Calculated properties

SnPb5Te6(0 1 0) surface [C2/m, No. 12], 20.4 Å thick film by GGA-PBEsol -> E_vac − E_VBM 4.46 eV
Ba2SrCaO4 [P2/m], neutral Ba vacancy (site 1 of 2), 32-atom cell by r2SCAN+D4 -> net spin magnetic moment per cell 2 μ_B, maximum local spin moment 0.445 μ_B
aluminum nitride (AlN) [P42/mnm, No. 136], scandium at the aluminum position (ScAl), 1 in every 32 substituted by r2SCAN+rVV10 -> energy of substitution 0.00 eV
Ag4Zr [Immm, No. 71] by r2SCAN+SOC -> D(E) averaged from about 0.2 eV below to about 0.2 eV above EF 0.431 states/eV per atom
CrMo4Nb [P4/mmm, No. 123] by vdW-DF3-opt1 -> D(E) averaged from about 0.2 eV below to about 0.2 eV above EF 0.670 states/eV per atom
YCu4Zn2 [I4/mmm], (100) surface, 9.5 Å film by vdW-DF-cx -> E_vac − EF 3.98 eV
Al3Sc2YN6 [P-3m1, No. 164] by revPBE0 -> theoretical largest spacing between adjacent energy levels near the Fermi level 1.772 eV, theoretical energy gap between occupied and unoccupied states 1.772 eV
Sn2CuCo(11-20) surface [P-6m2, No. 187], 4.0 Å thick film by HSE12s -> E_vac − EF 4.28 eV
Pb2NaO6I [P21/c, No. 14], phosphorus at the oxygen position (PO) (site 1 of 3), 1 in every 24 substituted by HSE06 hybrid DFT -> length of lattice vector a 6.043 Å, length of lattice vector b 5.736 Å, c-axis lattice parameter 10.35 Å, mean dopant–nearest-neighbour distance 2.425 Å, volume change per atom 4.015 %
AuIn3Sr4N4 [I4mm, No. 107] by GGA-PBEsol -> D(E) averaged from about 0.4 eV below to about 0.4 eV above EF 0.377 states/eV per atom, formation energy referenced to the P4/nmm phases of SrInN and SrAuN -29.28 meV atom⁻¹
orthorhombic barium disilicide, fluorine at the silicon position (FSi) (site 1 of 3), 3.12% F-doped by GGA-PBEsol (remark: doubtful: the result may have an error that comes from the set-up or the analysis) -> maximum local spin moment 0.092 μ_B
BiCu6AsTe8 [Amm2, No. 38] by r2SCAN meta-GGA -> theoretical band-gap energy 0.00 eV
FeSi-type cobalt monosilicide, molybdenum at the cobalt position (MoCo), 1 in every 16 substituted by SevenNet-0 (machine-learned potential) -> energy of substitution 0.78 eV
diplatinum silicide (Pt2Si) [P31m, No. 157], rhenium at the platinum position (RePt) (4-fold site), 1 in every 18 substituted by r2SCAN meta-GGA -> D(E) averaged from about 0.4 eV below to about 0.4 eV above EF 0.294 states/eV per atom
SrAgCu [P-6m2], (11-20) surface, 6.7 Å film by HSE06 hybrid DFT (remark: doubtful) -> D(E) averaged from about 0.2 eV below to about 0.2 eV above EF 0.289 states/eV per atom
Tl2KRbCl4 [P2/m], neutral antisite potassium on the rubidium sublattice, 32-atom supercell by AM05 -> theoretical largest spacing between adjacent energy levels near the Fermi level 3.700 eV, theoretical energy gap between occupied and unoccupied states 3.700 eV